DFT results

Crystal & Symmetry & Method & Result \\
\hline
Hf6CN2 (2-1-12) surface & P-31m & DFT-r2SCAN & E_surf 2.05 J m⁻² \\
Ba2CuGeSi2 & Fmmm & r2SCAN+rVV10 & cell volume per atom 25.4 Å^3/atom \\
Ba3Sn2 & I4/mmm & r2SCAN+rVV10 & highest magnetic moment on any atom 0.08 Bohr magnetons; volume magnetization μ_0M 0.05 T; magnitude of the spin polarization at the Fermi level 6 % \\
SnS2 & Fd-3m & perturbation theory (r2SCAN) & ε_∞ used in AMSET 6.4 \\